crystal & space group & case & method & remark & result \\
\hline
La8SiGeP4Se2 & P-1 & - & optPBE-vdW & doubtful: it includes the strain energy of another functional's geometry & formation energy from the elements -1.5 eV atom⁻¹ \\
Ca2MnI6 & - & neutral Mn vacancy in a sheet, 36-atom cell & HSE06 & - & IP 7.0 eV \\
rhombohedral Co$_{3}$Rh$_{2}$ & R-3m & - & PBEsol+SOC & - & calculated bandgap energy 0.0 eV \\
orthorhombic Cd$_{3}$S$_{3}$Se$_{2}$Zn$_{2}$(100) slab & Imm2 & 4.0 Å film & r2SCAN & - & electron affinity 3.5 eV \\
orthorhombic MnN$_{3}$Sr$_{3}$ & Cmcm & substitutional Zn impurity at the Mn site, 1 in 4 & HSE06 & doubtful: it includes the strain energy of another functional's geometry & substitutional energy 1.3 eV \\
tetragonal Al$_{2}$Cu$_{4}$Y(101) slab & I4/mmm & 11.9 Å film & PBEsol & - & DOS within ~0.2 eV of E$_{F}$ 0.343 states/eV per atom \\
cubic AuCu(110) slab & Pm-3m & 6.5 Å film & r2SCAN & - & work function φ 5.0 eV \\
Ag3VTe4 & P-43m & Se substituting for Te, 1 in 16 & r2SCAN+SOC & doubtful: it includes the strain energy of another functional's geometry & substitutional energy -0.4 eV \\
BeAg2SiTe4 & I-4 & - & HSE06 & - & volume 28 Å^3/atom \\
monoclinic InIrO$_{4}$ & P2$_{1}$/c & neutral Li interstitial, 24-atom cell & r2SCAN & - & DOS within ~0.4 eV of E$_{F}$ 0.445 states/eV per atom \\
Ba3Ag8Ga3 & P-1 & - & PBEsol & - & DOS within ~0.4 eV of E$_{F}$ 0.489 states/eV per atom \\
Ag4CuAuV2Te8 & I-4m2 & - & PBEsol & - & harmonic mean of the directional hole effective masses 0.385 m_e; 50th-percentile optical transition energy 2.568 eV; ΔH$_{mix}$ relative to Ag$_{2}$CuVTe$_{4}$ (P-42m) and Ag$_{2}$AuVTe$_{4}$ (P-42m) 1.429 meV atom⁻¹ \\
Ag$_{2}$AlMn$_{2}$S$_{6}$ & - & (010) film, about 10 Å thick (on the ordered crystal's own axes), with Te for the outermost S & PBEsol & - & DOS within ~0.2 eV of E$_{F}$ 0.347 states/eV per atom; DOS spin polarization near E$_{F}$ -1.03 %; max. atomic spin moment m$_{s}$ 2.377 Bohr magnetons \\
orthorhombic B$_{4}$MnW$_{2}$ & Immm & - & PET-OMat-S (machine-learned potential) & - & volume 9 Å^3/atom \\
Sn3Ge11Si2 & P3m1 & Bi substituting for Sn (site 1 of 3), 1 in 9 & r2SCAN & - & lattice parameter a 4.123 Å; cell parameter along the c axis 27.01 Å; avg. dopant–NN distance (4 neighbors) 2.716 Å; ΔV$_{atom}$/V$_{atom}$ 0.890 % \\
CaIMgSb & - & substitutional Ag impurity at the Ca site in a sheet, 1 in 8 & PBEsol & - & lattice parameter a 4.584 Å; out-of-plane distance between the outermost atoms 11.06 Å; areal strain based on area per atom -0.301 % \\